compound & case & method & remark & result \\
\hline
clean W(110) & reaction C4H4N* + H2O → pyrrole + OH* at a full inhibitor layer of pyrrole (bound by pyrrole → C4H4N* + ½ H2; 4.7 per nm²), 1.48 nm² slab cell, gas phase at 10 Pa & transition-state theory on optB88-vdW//r²SCAN+rVV10 & r2SCAN+rVV10 missed its lab check on layers' densities and losses; the loss may only thin the layer & lg(r_net / s⁻¹) per site, competing pathways excluded, T = 150 °C -3.4; lg(r_net / s⁻¹) per site, competing pathways excluded, T = 250 °C -2.7; lg(r_net / s⁻¹) per site, competing pathways excluded, T = 350 °C -2.2; lg(r_net / s⁻¹) per site, competing pathways excluded, T = 450 °C -1.9 \\
amorphous SiO2 with 4.1 OH per 100 Å² of surface & reaction O-[C3H9Si]* + Si(OH)(OtBu)3 → O-Si(OtBu)3* + [C3H9Si]OH (Si(OH)(OtBu)3 = tris(tert-butoxy)(hydroxy)silane) at a full inhibitor layer of (dimethylamino)trimethylsilane (bound by SiMe3(NMe2) + H* → SiC3H9* + C2H7N; 2.8 per nm²), less one molecule per cell,, 1.45 nm² slab cell, gas phase at 10 Pa & transition-state theory on rev-vdW-DF2//r²SCAN+rVV10 & not checked against measurements; a higher saddle may lie on the way; one patch of a glass that a learned potential made; the slab has a lower form; with estimated vibrations & lg(r_net / s⁻¹) per site, competing pathways excluded, T = 150 °C -35.1; lg(r_net / s⁻¹) per site, competing pathways excluded, T = 250 °C -29.1; lg(r_net / s⁻¹) per site, competing pathways excluded, T = 350 °C -25.0 \\
bare TiN(100) surface & reaction [C4H10N]* + Mo(CO)6 → [C4H10N]Mo(CO)5* + CO at a full inhibitor layer of butylamine (bound by BuNH2 → C4H10N* + ½ H2; 5.6 per nm²), 1.78 nm² slab cell, gas phase at 10 Pa & transition-state theory on optB88-vdW//r²SCAN+rVV10 & not checked against measurements; from a constrained structure, not a true saddle; its electronic state is in doubt; the final products' energy is unknown; with estimated vibrations & lg(r_net / s⁻¹) per site, competing pathways excluded, T = 150 °C -44.8; lg(r_net / s⁻¹) per site, competing pathways excluded, T = 250 °C -36.6; lg(r_net / s⁻¹) per site, competing pathways excluded, T = 350 °C -31.0 \\
amorphous HfO2 with 6.7 OH per 100 Å² of surface & reaction [C6H5FN]* + HfCl4 → Cl* + [C6H5FN]HfCl3 at a full inhibitor layer of FC6H4NH2 (bound by FC6H4NH2 + OH* → C6H5NF* + H2O; 3.3 per nm²), 1.19 nm² slab cell, gas phase at 10 Pa & transition-state theory on optB88-vdW//r²SCAN+rVV10 & not checked against measurements; from a constrained structure, not a true saddle; in the adsorbed product the ligand only bridges to the surface; one patch of a glass that a learned potential made; the constraint may raise the top; with estimated vibrations & lg(r_net / s⁻¹) per site, competing pathways excluded, T = 150 °C 0.9; lg(r_net / s⁻¹) per site, competing pathways excluded, T = 250 °C 0.5; lg(r_net / s⁻¹) per site, competing pathways excluded, T = 350 °C 0.2 \\
a-Si3N4 with 4.3 NH2/nm² and 4.3 NH/nm² & reaction N-H* + SiHCl3 → N-SiHCl2* + HCl, 1.16 nm² slab cell, gas phase at 10 Pa & transition-state theory on r²SCAN+rVV10 & this method missed its lab check on sticking probabilities; a lower path may exist; an adduct forms first, over the path's highest saddle; includes a surface proton's move; its edge-sharing tetrahedra may be unusually reactive; one patch of a glass that a learned potential made; the adsorbed by-product has given its proton to another atom; the slab has a lower form & lg(r_net / s⁻¹) per site, competing pathways excluded, T = 150 °C 0.7; lg(r_net / s⁻¹) per site, competing pathways excluded, T = 250 °C 0.5; lg(r_net / s⁻¹) per site, competing pathways excluded, T = 350 °C 0.3; lg(r_net / s⁻¹) per site, competing pathways excluded, T = 450 °C 0.2 \\
clean Cu(110) & reaction MoO2Cl2 → MoO2Cl* + Cl* at a full inhibitor layer of aniline (bound by aniline → C6H6N* + ½ H2; 3.7 per nm²), 1.08 nm² slab cell, gas phase at 10 Pa & transition-state theory on r²SCAN+rVV10 & not checked against measurements; an inhibitor lifts off the surface, over an unknown barrier; from a constrained structure, not a true saddle; includes a rearrangement of the surface; the inhibitors move aside, over an unknown barrier; the top may be a constrained point on the way into the layer; with estimated vibrations & lg(r_net / s⁻¹) per site, competing pathways excluded, T = 250 °C -6.4; lg(r_net / s⁻¹) per site, competing pathways excluded, T = 400 °C -5.1; lg(r_net / s⁻¹) per site, competing pathways excluded, T = 550 °C -4.2 \\
clean Ru(0001) & reaction RuO4 → RuO3* + O* at a full inhibitor layer of benzenethiol (bound by PhSH → C6H5S* + ½ H2; 1.9 per nm²), 1.57 nm² slab cell, gas phase at 10 Pa & transition-state theory on r²SCAN+rVV10 & not checked against measurements; an unconfirmed saddle; the inhibitors move aside, over an unknown barrier; with estimated vibrations & lg(r_net / s⁻¹) per site, competing pathways excluded, T = 150 °C 4.3; lg(r_net / s⁻¹) per site, competing pathways excluded, T = 250 °C 4.3; lg(r_net / s⁻¹) per site, competing pathways excluded, T = 350 °C 4.2 \\
amorphous MoO3 with 4.1 OH per nm² (a model of molybdenum's native oxide) & reaction Ru(tmm)(CO)3 → Ru(tmm)(CO)2* + CO (Ru(tmm)(CO)3 = tricarbonyl(trimethylenemethane)ruthenium) at a full inhibitor layer of bis(dimethylamino)dimethylsilane (bound by SiMe2(NMe2)2 + H* → SiC4H12N* + C2H7N; 2.0 per nm²), 1.46 nm² cell, gas at 10 Pa & transition-state theory on rev-vdW-DF2//r²SCAN+rVV10 & not checked against measurements; a structure isn't fully relaxed; from a constrained structure, not a true saddle; one patch of a glass that a learned potential made; with estimated vibrations & lg(r_net / s⁻¹) per site, competing pathways excluded, T = 150 °C -19.0; lg(r_net / s⁻¹) per site, competing pathways excluded, T = 250 °C -15.3; lg(r_net / s⁻¹) per site, competing pathways excluded, T = 350 °C -12.8 \\
Si(100)-(2×1), with one NH2 and one H on each dimer, and every NH2 on the same side of the row & reaction N-H* + MoOCl4 → N-MoOCl3* + HCl, 1.18 nm² cell, gas at 10 Pa & transition-state theory on optB88-vdW//r²SCAN+rVV10 & r2SCAN+rVV10 missed its lab check on sticking probabilities; an electron probably moves on adsorption; the adsorbed by-product has given its proton to another atom; the path was followed in a higher electronic state & lg(r_net / s⁻¹) per site, competing pathways excluded, T = 150 °C 4.0; lg(r_net / s⁻¹) per site, competing pathways excluded, T = 250 °C 4.1; lg(r_net / s⁻¹) per site, competing pathways excluded, T = 350 °C 4.1; lg(r_net / s⁻¹) per site, competing pathways excluded, T = 450 °C 3.8 \\
bare Mo(110) & reaction [C4H9S]* + Mo(CO)6 → [C4H9S]Mo(CO)5* + CO at a full inhibitor layer of butanethiol (bound by BuSH → C4H9S* + ½ H2; 5.9 per nm²), 1.54 nm² cell, gas at 10 Pa & transition-state theory on optB88-vdW//r²SCAN+rVV10 & not checked against measurements; a structure isn't fully relaxed; from a constrained structure, not a true saddle; the final products' energy is unknown; with estimated vibrations & lg(r_net / s⁻¹) per site, competing pathways excluded, T = 150 °C -62.5; lg(r_net / s⁻¹) per site, competing pathways excluded, T = 250 °C -51.0; lg(r_net / s⁻¹) per site, competing pathways excluded, T = 350 °C -43.1 \\
amorphous WO3 with 4.1 OH per nm² (a model of tungsten's native oxide), carrying the product of O-H* + Mo(NMe2)4 → O-Mo(NMe2)3* + HNMe2 & reaction Mo(NMe2)3* + H2 → MoH(NMe2)2* + HNMe2, 1.46 nm² slab cell, gas phase at 10 Pa & transition-state theory on HSE06-D3(BJ)//r²SCAN+rVV10 & not checked against measurements; one patch of a glass that a learned potential made; the precursor's own reaction is doubtful & lg(r_net / s⁻¹) per site, competing pathways excluded, T = 150 °C -9.3; lg(r_net / s⁻¹) per site, competing pathways excluded, T = 250 °C -7.1; lg(r_net / s⁻¹) per site, competing pathways excluded, T = 350 °C -5.6; lg(r_net / s⁻¹) per site, competing pathways excluded, T = 450 °C -4.5 \\
bare cubic TaN(100), distorted & reaction MoO2Cl2 → MoO2Cl* + Cl* at a full inhibitor layer of aniline (bound by aniline → C6H6N* + ½ H2; 3.9 per nm²), 1.54 nm² cell, gas at 10 Pa & transition-state theory on optB88-vdW//r²SCAN+rVV10 & not checked against measurements; a surface atom is drawn up, over an unknown barrier; from a constrained structure, not a true saddle; its electronic state is in doubt; the adsorbed precursor is ionized, so this holds only at about one per cell; the ideal slab's distortion is peculiar to this cell; the product can fall back, so it assumes a further step that takes 1 s; the top may be a constrained point on the way into the layer; with estimated vibrations & lg(r_net / s⁻¹) per site, competing pathways excluded, T = 250 °C -5.5; lg(r_net / s⁻¹) per site, competing pathways excluded, T = 400 °C -7.4; lg(r_net / s⁻¹) per site, competing pathways excluded, T = 550 °C -8.8 \\
hydroxylated m-ZrO2(-111) with 4.5 × 10¹⁴ bridging OH/cm² & reaction [C4H9S]* + MoO2Cl2 → Cl* + [C4H9S]MoO2Cl* at a full inhibitor layer of butanethiol (bound by BuSH + OH* → C4H9S* + H2O; 3.0 per nm²), 1.33 nm² slab cell, gas phase at 10 Pa & transition-state theory on optB88-vdW//r²SCAN+rVV10 & not checked against measurements; from a constrained structure, not a true saddle; in the adsorbed product the ligand only bridges to the surface; no saddle was found; the product can fall back, so it assumes a further step that takes 1 s; with estimated vibrations & lg(r_net / s⁻¹) per site, competing pathways excluded, T = 250 °C 1.7; lg(r_net / s⁻¹) per site, competing pathways excluded, T = 400 °C 1.1; lg(r_net / s⁻¹) per site, competing pathways excluded, T = 550 °C -1.5 \\
Ge(100)-2×1:H, with a single H on every dimer atom & reaction Ge-H* + MoO2Cl2 → Ge-(MoO2Cl2·H)*, 1.28 nm² slab cell, gas phase at 10 Pa & transition-state theory on optB88-vdW//r²SCAN+rVV10 & r2SCAN+rVV10 missed its lab check on sticking probabilities; the product can fall back, so it assumes a further step that takes 1 s; with estimated vibrations & lg(r_net / s⁻¹) per site, competing pathways excluded, T = 150 °C -10.5; lg(r_net / s⁻¹) per site, competing pathways excluded, T = 250 °C -11.1; lg(r_net / s⁻¹) per site, competing pathways excluded, T = 350 °C -11.4; lg(r_net / s⁻¹) per site, competing pathways excluded, T = 450 °C -11.7 \\
amorphous TiO2 with 4.1 OH per nm² & reaction O-H* + TiCl4 → O-TiCl3* + HCl at a full inhibitor layer of acetylacetone (enol) (bound by Hacac + OH* → C5H7O2* + H2O; 2.0 per nm²), less one molecule per cell,, 1.46 nm² cell, gas at 10 Pa & transition-state theory on ωB97M-V//r²SCAN+rVV10 & not checked against measurements; one patch of a glass that a learned potential made; with estimated vibrations & lg(r_net / s⁻¹) per site, competing pathways excluded, T = 150 °C 3.8; lg(r_net / s⁻¹) per site, competing pathways excluded, T = 250 °C 3.2; lg(r_net / s⁻¹) per site, competing pathways excluded, T = 350 °C 2.7 \\
native oxide of Co metal (wurtzite CoO(0001) model, 5.7 bridging OH groups per nm²) & reaction O-H* + Ru(tmm)(CO)3 → O-Ru(CO)3(tmm·H)* (Ru(tmm)(CO)3 = tricarbonyl(trimethylenemethane)ruthenium) at a full inhibitor layer of (dimethylamino)trimethylsilane (bound by SiMe3(NMe2) + H* → SiC3H9* + C2H7N; 2.8 per nm²), less one molecule per cell,, 1.40 nm² slab cell, gas phase at 10 Pa & transition-state theory on rev-vdW-DF2//r²SCAN+rVV10 & not checked against measurements; the product can fall back, so it assumes a further step that takes 1 s; this method nearly closes the oxide's gap; with estimated vibrations & lg(r_net / s⁻¹) per site, competing pathways excluded, T = 150 °C -13.0; lg(r_net / s⁻¹) per site, competing pathways excluded, T = 250 °C -11.7; lg(r_net / s⁻¹) per site, competing pathways excluded, T = 350 °C -12.0 \\
disordered RuO2 layer on Ru(0001), with 3.8 OH per nm² (a model of ruthenium's native oxide) & reaction [C4H9S]* + HfCl4 → Cl* + [C4H9S]HfCl3 at a full inhibitor layer of butanethiol (bound by BuSH + OH* → C4H9S* + H2O; 3.8 per nm²), less one molecule per cell,, 1.57 nm² cell, gas at 10 Pa & transition-state theory on rev-vdW-DF2//r²SCAN+rVV10 & not checked against measurements; from a constrained structure, not a true saddle; its electronic state is in doubt; one patch of a glass that a learned potential made; the reference layer relaxed to a lower form; the separated products may be too high; with estimated vibrations & lg(r_net / s⁻¹) per site, competing pathways excluded, T = 150 °C -12.1; lg(r_net / s⁻¹) per site, competing pathways excluded, T = 250 °C -7.5; lg(r_net / s⁻¹) per site, competing pathways excluded, T = 350 °C -5.3 \\
Si0.5Ge0.5(100)(2×1) at 1 ML Cl coverage (one Cl on each dimer atom) & reaction Cl* + Si3H8 → SiH3* + SiH2(SiH3)Cl, 1.22 nm² slab cell, gas phase at 10 Pa & transition-state theory on r²SCAN+rVV10 & this method missed its lab check on sticking probabilities; a lower path may exist; one random arrangement of the alloy; with estimated vibrations & lg(r_net / s⁻¹) per site, competing pathways excluded, T = 150 °C -19.9; lg(r_net / s⁻¹) per site, competing pathways excluded, T = 250 °C -16.3; lg(r_net / s⁻¹) per site, competing pathways excluded, T = 350 °C -13.9; lg(r_net / s⁻¹) per site, competing pathways excluded, T = 450 °C -12.1 \\
hydroxylated wurtzite ZnO(0001), with 5.6 bridging OH per nm² & reaction MoO2Cl2 → MoO2Cl* + Cl* at a full inhibitor layer of (dimethylamino)trimethylsilane (bound by SiMe3(NMe2) + H* → SiC3H9* + C2H7N; 2.8 per nm²), less one molecule per cell,, 1.44 nm² cell, gas at 10 Pa & transition-state theory on r²SCAN+rVV10 & not checked against measurements; the polar slab has an unscreened field; the product can fall back, so it assumes a further step that takes 1 s; with estimated vibrations & lg(r_net / s⁻¹) per site, competing pathways excluded, T = 250 °C 2.8; lg(r_net / s⁻¹) per site, competing pathways excluded, T = 400 °C 2.3; lg(r_net / s⁻¹) per site, competing pathways excluded, T = 550 °C 1.6 \\